Simulation summary

Formula & Symmetry & Case & Method & Remark & Result \\
\hline
Cd6MnTe7 & R3m, no. 160 & - & DFT-PBEsol & - & calculated bandgap energy 0.24 eV \\
Ta5Hf2 & I4/mmm, no. 139 & - & PET-OMAD-S (machine-learned potential) & - & lowest zone-center optical phonon frequency (negative if imaginary) 43.99 cm-1 \\
MgHg3Se3Te & P3m1, no. 156 & +1.5% equibiaxial strain in (11-20) & DFT-HSE06 & - & calculated bandgap energy 0.00 eV \\
CrPt3Te8 & C2/m, no. 12 & - & rev-vdW-DF2 & - & volume 25.4 Å³/atom \\
CaO4 & P2/m, no. 10 & - & rev-vdW-DF2 & - & reflectivity at 589 nm 10.40 %; 589 nm refractive index 0.544; extinction coefficient at 589 nm 0.210; 193 nm refractive index 2.078; extinction coefficient at 193 nm 0.577 \\
Li3PSe4 & Pmn21 & - & DFT-PBEsol & - & transverse wave speed cT in a polycrystalline solid 1.638 km s⁻¹; elastic Debye temperature θD 193.9 K \\
Ge8SiC7 & P3m1, no. 156 & external pressure of 1 GPa & GFN1-xTB (tight binding) & - & N(E) within ~0.4 eV of EF 0.248 states/eV per atom \\
Ca2MnO4 & I4/mmm, no. 139 & - & DFT-PBEsol & not the ground state & net spin moment 0.43 Bohr magnetons per atom \\
Na3CrH6 & C2/m, no. 12 & -1% equibiaxial strain in (001) & SevenNet-l3i5 (machine-learned potential) & - & strain energy per atom 0.360 meV atom⁻¹; mean in-plane stress (negative in compression) -0.501 GPa \\
Ba5ZnCd5 & Amm2, no. 38 & +1% equibiaxial strain in (001) & SevenNet-0 (machine-learned potential) & - & strain energy per atom 0.558 meV atom⁻¹; mean in-plane stress (negative in compression) 0.242 GPa \\
TiMoCN & R3m, no. 160 & using the TiZrCN cell parameters & DFT-r2SCAN & - & mean nearest-neighbour distance 2.199 Å; average distance from the Mo site to its 6 nearest neighbors 2.263 Å \\
ZrCrNi4Te6 & Pm, no. 6 & - & DFT-HSE06 & doubtful & calculated bandgap energy 0.00 eV \\
MnFe7 & Fm-3m & - & DFT-r2SCAN & - & heat of formation 0.12 eV per atom \\
Pb3Zn3Se4Te2 & P3m1, no. 156 & - & DFT-r2SCAN & - & calculated lowest direct band-gap energy E_dir 0.887 eV \\
Tl5CuO2Te & P4/mmm & - & SevenNet-0 (machine-learned potential) & - & lowest zone-center optical phonon frequency (negative if imaginary) -139.1 cm-1 \\
Al2Mo2AgCu3 & P4mm, no. 99 & - & PET-OMat-S (machine-learned potential) & without LO-TO splitting & maximum zone-center phonon frequency (no LO-TO splitting) 326 cm-1 \\